crystal; system; theory; remark; E_seg^FS (substitutional site in bulk Cu → most stable site on either fracture surface, negative = bound) [eV]
silver at a Σ = 7 (111) twist boundary in an fcc copper bicrystal; areal solute density 1/1.16 nm⁻²; r2SCAN; not checked against measurements; -0.60